Simulation summary

Hg$_{3}$Zn$_{3}$SSe$_{5}$ (#156) (+3.6% equibiaxial strain in (0001), other strain components zero) was studied in DFT (PBEsol), where its calculated energy band gap equals 0.00 eV. SeBr$_{3}$ (#8) (pressurized to 3 GPa) was studied in DFT-LDA, where its calculated energy band gap equals 1.45 eV. In the lab, unstrained AgInS2 (tetragonal chalcopyrite, I-42d) shows a band gap of 1.87 eV. chalcopyrite AgInS$_{2}$ (#122) (-0.5% [110] uniaxial strain) was studied in hybrid DFT (HSE06), where its calculated energy band gap equals 1.55 eV. FePd$_{6}$Ni$_{2}$ (#69) (-1.2% (001) biaxial strain) was studied in DFT (r2SCAN), where its calculated energy band gap equals 0.00 eV. YPd2Al (P63/mmc) (-1% biaxial strain in the (0001) plane) was studied in vdW-DF2, where its calculated energy band gap equals 0.00 eV. Within optB88-vdW, Zr$_{3}$TiNb$_{2}$Ge$_{4}$ (#38) ([001]–[010] shear strain: +4.5%) is found to have a calculated energy band gap of 0.00 eV. Within HSEsol, MnNbGaC (#187) is found to have a calculated energy band gap of 0.00 eV. Within HISS, MnOs$_{6}$Ga (#187) is found to have a calculated energy band gap of 0.00 eV. Within mBJ, KAlSiO$_{4}$ (#82) (-1% (001) biaxial strain) is found to have a calculated energy band gap of 7.91 eV. Sb$_{4}$GaP$_{3}$As$_{2}$ (#8) was studied in hybrid DFT (HSE06), where its calculated energy band gap equals 0.00 eV. MoPtSe$_{3}$Te (#8) was studied in r2SCAN+rVV10, where its calculated energy band gap equals 0.00 eV. B5Al3PSb7 (Pmm2) (-2.4% uniaxial strain along [100]) was studied in hybrid DFT (HSE06), where its calculated energy band gap equals 0.00 eV.